Simulation summary

ordered LiTa0.5Nb0.5O3 (R-3, #148) / PBE / volume: 10.8 Å³/atom